interstitial H near the interface of Al2O3 on In-terminated InP(001), 1.5 Å into the InP from interface 2, the lower cation-terminated (001) face of InP against Al2O3, bonded to 1 P at charge +1, bonded to 2 In at charge -1
functional: hybrid DFT (HSE06)
remark: one site in one model; one charge is only metastable; this method missed its lab check
transition level above valence band of InP (+1/0): 1.77 eV
transition level below conduction band of InP (+1/0): -0.44 eV
transition level above valence band of amorphous Al2O3 (+1/0): 3.06 eV
transition level below conduction band of amorphous Al2O3 (+1/0): 2.37 eV
transition level above valence band of InP (+1/-1): 1.66 eV
transition level below conduction band of InP (+1/-1): -0.34 eV

In dangling bond (back-bonded to two P and one O) near the HfO2/In-terminated InP(001) interface, 1.0 Å into the InP from interface 2, the lower cation-terminated (001) face of InP against HfO2
functional: DFT (r2SCAN)
remark: one site in one model; one charge is only metastable; the carrier is trapped on other atoms nearby; the same calculation in HSE06 failed its lab check on Si and SiC
transition level above valence band of InP (+1/0): 1.56 eV
transition level above valence band of InP (+1/-1): 1.54 eV
transition level above valence band of InP (0/-1): 1.53 eV